Calculated properties

PET-OMat-S (machine-learned potential) predicts that TaNb3Ni8Cu4 [Fmm2] (at 5 GPa) has an average volume per atom of 12.4 Å3/atom.
DFT-PBEsol predicts that TiCo2Al2 [R3m] has an average volume per atom of 13.0 Å3/atom.
DFT-PBEsol gives Ba2Au6MgTl5 [Pm] an average volume per atom of 24.8 Å3/atom.
PET-MAD-S 1.6+D3(BJ) (machine-learned potential) predicts that monoclinic POF [P2_1, monoclinic] has an average volume per atom of 15.1 Å3/atom.
DFT-PBEsol predicts that trigonal Sn2PbSr3O9 [P-3m1, trigonal] has an average volume per atom of 14.0 Å3/atom.
r2SCAN+D3(BJ) predicts that triclinic Bi2Y4Se9 [P-1, triclinic] has an average volume per atom of 28.7 Å3/atom.
r2SCAN+SOC predicts that Ba2PdAu3Ga4 [P-4m2] has an average volume per atom of 22.3 Å3/atom.
DFT-PBEsol predicts that CaNi3Si2 [P6/mmm] (-1% biaxial strain in the (10-10) plane) has an average volume per atom of 13.5 Å3/atom.